Within r²SCAN, PtAl2 (Fm-3m) (fluorite-type structure, in hydrostatic tension) is found to have a Pt-Al bond length (most elongated bond) at an average linear strain of 10% of 2.810 Å.